TiHfS2Se2, two-dimensional structure, +2.4% uniaxial strain along a shortest lattice vector
functional: GGA-PBE
theoretical direct gap E_g,dir: 0.207 eV

ordered Ge0.5Si0.5O2 (P-42_1m), +2% biaxial strain in the (001) plane
functional: r2SCAN meta-GGA
theoretical direct gap E_g,dir: 3.538 eV

AlInScN3 (P3m1), +2% biaxial strain in the (0001) plane
functional: HSE06 hybrid DFT
theoretical direct gap E_g,dir: 3.441 eV

rutile SnO2 (P42/mnm), +2% biaxial strain in the (110) plane
functional: GW (G0W0 from PBEsol)
theoretical direct gap E_g,dir: 2.021 eV
experiment: unstrained SnO2 (P42/mnm): band gap = 3.5 eV (approximate)